surface decomposition of MoOI<sub>2</sub>* to MoI<sub>2</sub>* + O* on the Si termination of tetragonal-phase MoSi<sub>2</sub>(112) by harmonic transition-state theory on r2SCAN+rVV10//rev-vdW-DF2 (remark: the same calculation in rev-vdW-DF2 missed its lab check on barriers) => log10 of the forward rate constant in s⁻¹ (200 °C) 8.5, log10 of the forward rate constant in s⁻¹ (300 °C) 9.2, log10 of the forward rate constant in s⁻¹ (400 °C) 9.8, log10 of the backward rate constant in s⁻¹ (300 °C, per site at unit coverages) 4.1
Mo (110), bare, reaction MoO2Cl2 → MoO2Cl* + Cl* at a full inhibitor layer of hexanethiol (bound by HexSH → C6H13* + S* + ½ H2; 2.6 per nm²), 1.54 nm² supercell by r2SCAN+rVV10 (remark: not checked against measurements; a higher saddle may lie on the way; from a constrained structure, not a true saddle; the inhibitors move aside, over an unknown barrier) => transition-state energy (relative to the separated reactants) -2.27 eV, activation barrier (from the adsorbed state) 0.23 eV
W in Im-3m, unsupported (110) film with a thickness of 2.92 nm, made, 13 monolayers, 300 K, transport along [1-1-1] by r²SCAN (remark: not checked against measurements) => ballistic conductance per width (Fermi level shifted by -0.2 eV) 32.0 G₀/nm, ballistic conductance per width (Fermi level shifted by -0.1 eV) 32.7 G₀/nm, ballistic conductance per width (Fermi level shifted by +0.1 eV) 37.3 G₀/nm, ballistic conductance per width (Fermi level shifted by +0.2 eV) 40.8 G₀/nm
a-SiO<sub>2</sub> functionalized with OH at 4.1 groups/nm², C atom (in a molecule with no bond to the surface; bonded to 2 H and 2 C) of intact adsorbed Si(nPr)(OMe)3, 0.69 nm⁻² coverage by HSE06 ΔSCF on r2SCAN+rVV10 geometries (remark: its lab check passed, but had no case like this; one small patch, and a learned potential made the glass; the surface is metastable, as it has a lower form) => core-level C 1s binding energy (from the vacuum level of the adsorbate-free surface, calibrated to one measured line) 290.09 eV
Pt(CH<sub>3</sub>)(CO)* → Pt(CH<sub>3</sub>)* + CO* reaction on silicon-terminated PtSi(011) (axes b < a < c) by rev-vdW-DF2 (remark: this method missed its lab check; a pose with a barely broken bond is lower) => activation barrier from the adsorbed reactant 0.99 eV
interstitial H in a non-crystalline In-Ga-Zn mixed oxide (In:Ga:Zn = 1:4:1 by moles of metal), charge: +1, geometry: hydroxyl, O–Ga: 1.94 Å, O–Zn: 2.00 Å, H to next O: 1.76 Å by r²SCAN (remark: a learned potential made the glass; this method's wavenumbers just missed their lab check) => harmonic O-H stretch wavenumber 3296 cm-1, O-H bond length 0.985 Å, Bader charge of H 0.62 e
dissociation of adsorbed CH<sub>3</sub>CHCHC into adsorbed CH<sub>2</sub>CHCHC and H on Ir(211) by optB88-vdW//rev-vdW-DF2 (remark: not checked against measurements) => reaction energy (each species adsorbed separately) -0.53 eV
O-site N dopant in a-In<sub>2</sub>O<sub>3</sub>, O site, d(In–O) = 2.09, 2.14, 2.17 Å in the defect-free cell, E<sub>F</sub> = E<sub>CBM</sub>, chemical potentials from ½N<sub>2</sub> and ½O<sub>2</sub> by DD-PBE0 (remark: a learned potential made the glass; not checked against measurements, and a related check on crystals missed; a single hole may be bound too weakly; one site in one model) => formation energy (charge 0) 4.36 eV
H interstitial close to the Si(110)/SiO<sub>2</sub> interface, 0.0 Å into the Si from interface 2, bonded to 1 O at charge +1, bonded to 1 Si at charge -1, Fermi level at the VBM of Si, against H2 molecules by HSE06 (remark: one site in one model; a charge may be bound only by the small cell; not checked against measurements) => formation energy (charge 0) 1.54 eV
InGaZnO4 in P2/m, W on In's site next to interstitial O, Ga and Zn ordered in rows, charge +1, on the In site with 6 O at 2.17 to 2.23 Å, atom: In with 5 O at 2.08 to 2.28 Å, 2.1 Å from the defect by r2SCAN ΔSCF (remark: such values missed their lab check, which had only other elements) => core-level In 3d binding-energy shift (relative to the same site in the perfect crystal) 0.66 eV, core-level In 3d binding-energy shift (relative to the mean over In's sites in the perfect crystal) 0.69 eV, initial-state part of the In 3d shift (relative to the same site in the perfect crystal) 0.77 eV, final-state (screening) part of the In 3d shift (relative to the same site in the perfect crystal) -0.11 eV
amorphous In-Zn mixed oxide with a molar In-to-Zn ratio of 1:1, In atom (bonded to 6 O; 3.51 Å from the defect) at interstitial H (charge -1; as a hydroxyl; nearest metals Zn at 2.0 Å, In at 2.4 Å, In at 2.7 Å, In at 2.7 Å and In at 3.0 Å) by LAK on r2SCAN geometries (remark: such values missed their lab check, which had only other elements; a learned potential made the glass; metals trap two of the electrons, and in HSE06 such forms are almost never as stable as charge +1) => quadrupole coupling C_Q of ¹¹⁵In 186 MHz
Ga-doped rutile TiO<sub>2</sub> with 2 Ga replacing Ti and 1 O vacancy per 8 formula units, film orientation: (110), in-plane lattice: clamped to MoO<sub>2</sub>, space group: P1, configuration: lowest in energy found by r2SCAN+rVV10 (remark: not checked against measurements; for one orientation of the dopants) => share of O in the valence band edge 0.96, share of Ti in the conduction band edge 0.87, share of O in the conduction band edge 0.10
the first intermediate in the aqueous cleavage of the In-Sb bond of InCl2(H2O)-SbH2 (a cluster model of InSb) by HBr, 3 further explicit waters, etchant at 1 mol/L, its parts already together, a path on which the metal first binds the new group; at this point: with the bond whole and a new group other than water on the metal by B3LYP-D4/C-PCM => In-Sb distance (bond to the leaving group) 2.794 Å, In-Br distance (new bond) 2.610 Å, angle between the new bond and the bond to the leaving group 124 degrees
fluorinated α-Al<sub>2</sub>O<sub>3</sub>(0001) with a bridging F coverage of 15.3 per nm², in which 0.7 O per nm² have been replaced by 2 F each, 1.37 nm² surface cell by r2SCAN+rVV10 (remark: a rebuilt layer, which a real surface needn't reach; from a provisional projection) => mean ICOHP of the intact back bonds to F before the modification (lifted surface Al bonded to 1 F of the added atoms) -5.74 eV, mean ICOHP of the intact back bonds to F after the modification (lifted surface Al bonded to 1 F of the added atoms) -6.01 eV
thermal ALD of IrAl on Al/Ir-terminated IrAl(110) from Ir(acac)3, then Al(CH3)2Cl, then H2, doses: 10 Pa for 2 s then 100 Pa for 10 s then 100 Pa for 10 s, with 5 s purges, acac: acetylacetonate by a mean-field microkinetic model on RPBE//rev-vdW-DF2 (worse than guessing on published processes) (remark: this model missed its lab check; the model has no sink for the precursor's carbon, so any that stays limits growth; some by-products' volatility is assumed; saturation is unsure, as dense layers rebuild the surface; no growth of IrAl; that may be false, as this functional puts deposition too far uphill) => net Al growth per cycle (100 °C) 0.00 atoms/nm², net Ir growth per cycle (100 °C) 0.00 atoms/nm²
single Ru atom on freestanding monolayer 1H-MoSe<sub>2</sub> with one Mo and three adjacent Se atoms removed from the upper face, deposited from above, final relaxed position, 77 atoms in the periodic sheet by r2SCAN+rVV10 => highest filled level relative to the vacuum (on the atom's side) -5.22 eV, lowest empty level relative to the vacuum (on the atom's side) -4.78 eV